Computed values

Crystal & Symmetry & Theory & Wavelength (dip in reflectance) [nm] & Reflectance (dip in reflectance) [%] \\
\hline
Ba$_2$SrYS$_4$ & No. 10 & r2SCAN+rVV10 & 720 & 1 \\
Zr$_4$NbRu$_5$ & No. 123 & r2SCAN meta-GGA & 510 & 51 \\